Simulation summary

PtIrVTa (Pmmm, No. 47); r2SCAN; sizes of spin moments (with spin-orbit coupling, V): 1.37 μB